Cu$_2$Ga$_3$ (P-3m1, No. 164) / PET-OMAD-S (machine-learned potential) / formation energy: -0.1 eV/atom
ordered SiSe$_{1.5}$S$_{0.5}$ (C2, No. 5) / PBEsol+D3(BJ) / volume: 23 Å³/atom